Rh3IrAl4 (space group P4/mmm)
functional: BEEF-vdW
density of states within about 0.2 eV of the Fermi level: 0.326 states/eV per atom

La2Ru3Fe (space group R-3m)
functional: r2SCAN
density of states within about 0.2 eV of the Fermi level: 0.936 states/eV per atom
spin polarisation near the Fermi level: -20.99 %
largest spin moment on one atom: 2.908 μB

NbW5V2 (space group I4/mmm)
functional: LDA
density of states within about 0.2 eV of the Fermi level: 0.501 states/eV per atom

Y2LuAlO (space group P4/mmm), at 5 GPa
functional: r2SCAN
density of states within about 0.2 eV of the Fermi level: 0.552 states/eV per atom

AgCuSn (space group Cc)
functional: HSE06
density of states within about 0.2 eV of the Fermi level: 0.229 states/eV per atom

SiGe4C (space group P3m1), at 4.5 gigapascals
functional: r2SCAN+D3(BJ)
density of states within about 0.2 eV of the Fermi level: 0.070 states/eV per atom

CrGa2S4 (space group P-3m1), -0.75% (0001) biaxial strain
functional: r2SCAN
density of states within about 0.2 eV of the Fermi level: 0.502 states/eV per atom
spin polarisation near the Fermi level: 78.53 %
largest spin moment on one atom: 3.633 μB

VIr3 (space group Pm-3m), at 6 gigapascals
functional: PBEsol
density of states within about 0.2 eV of the Fermi level: 0.543 states/eV per atom
mean Fermi velocity: 4.811 10⁵ m/s

TiPt2Ni (space group P4/mmm), cell parameters taken from ZrPt2Ni
functional: WC
density of states within about 0.2 eV of the Fermi level: 0.455 states/eV per atom
mean Fermi velocity: 2.160 10⁵ m/s
largest spin moment on one atom: 0.000 μB

Ba6PtAg (space group Amm2), cell parameters taken from Ca6PtAg
functional: r2SCAN+D3(BJ)
density of states within about 0.2 eV of the Fermi level: 0.935 states/eV per atom

ordered Sn0.5Ge2.5C (space group R3m)
functional: HSE06
density of states within about 0.2 eV of the Fermi level: 0.057 states/eV per atom

Y2Ru2Zn (space group Immm)
functional: r2SCAN-L
density of states within about 0.2 eV of the Fermi level: 0.858 states/eV per atom

SrLaAg2Ga2 (space group P-3m1), [11-20] axis strained uniaxially by -1.2%
functional: WC
density of states within about 0.2 eV of the Fermi level: 0.937 states/eV per atom

TaVRu2 (space group P4/mmm)
functional: LDA
density of states within about 0.2 eV of the Fermi level: 1.483 states/eV per atom
mean Fermi velocity: 3.319 10⁵ m/s

Ba2AgCu (space group R3m), -2% (11-20) biaxial strain
functional: r2SCAN
density of states within about 0.2 eV of the Fermi level: 0.688 states/eV per atom
mean Fermi velocity: 3.674 10⁵ m/s
energy relative to the unstrained cell: 3.147 meV/atom
mean in-plane stress, positive in tension: -0.647 GPa

CGeSi8 (space group R3m)
functional: PBEsol
density of states within about 0.2 eV of the Fermi level: 0.094 states/eV per atom
shear modulus (Hill average): 56.52 GPa
Young's modulus (Hill average): 141.8 GPa
elastic constant C11: 162.8 GPa
elastic constant C12: 60.69 GPa
elastic constant C13: 50.44 GPa

LaCu2SnGe (space group I4mm)
functional: r2SCAN+SOC
density of states within about 0.2 eV of the Fermi level: 0.294 states/eV per atom

YPd2Al (space group P6_3/mmc), at 12 gigapascals
functional: optB86b-vdW
density of states within about 0.2 eV of the Fermi level: 0.525 states/eV per atom

Sr2Ru2NiIrAs4 (space group C222), -2.4% (010) biaxial strain
functional: r2SCAN+SOC
density of states within about 0.2 eV of the Fermi level: 0.476 states/eV per atom
energy relative to the unstrained cell: 11.34 meV/atom
mean in-plane stress, positive in tension: -4.011 GPa

Nb5Ru (space group P4/mmm), +1.6% uniaxial strain along [100], other dimensions held
functional: PBEsol
density of states within about 0.2 eV of the Fermi level: 0.792 states/eV per atom
energy relative to the unstrained cell: 4.046 meV/atom
uniaxial stress, positive in tension: 4.651 GPa

SrMgGa4 (space group P6/mmm)
functional: PBEsol
density of states within about 0.2 eV of the Fermi level: 0.447 states/eV per atom
Drude plasma energy (mean over directions): 6.693 eV
Drude plasma energy (in the basal plane): 7.415 eV
Drude plasma energy (along c): 4.942 eV
resistivity times mean free path, ρλ (mean over directions): 10.55 10⁻¹⁶ Ω m²
resistivity times mean free path, ρλ (in the basal plane): 8.994 10⁻¹⁶ Ω m²

TiMoNiAl (space group F-43m)
functional: PBEsol
density of states within about 0.2 eV of the Fermi level: 1.190 states/eV per atom
mean Fermi velocity: 2.222 10⁵ m/s
shear modulus (Hill average): 60.97 GPa
Young's modulus (Hill average): 163.9 GPa
elastic constant C11: 249.7 GPa
elastic constant C12: 137.5 GPa

LaNiCuGa (space group R3m)
functional: vdW-DF-cx
density of states within about 0.2 eV of the Fermi level: 0.727 states/eV per atom
mean Fermi velocity: 3.830 10⁵ m/s

PtNi4 (space group I4/m), [110] axis strained uniaxially by -4.5%
functional: r2SCAN
density of states within about 0.2 eV of the Fermi level: 1.125 states/eV per atom
spin polarisation near the Fermi level: -73.29 %
largest spin moment on one atom: 0.836 μB
energy relative to the unstrained cell: 16.77 meV/atom
uniaxial stress, positive in tension: -9.936 GPa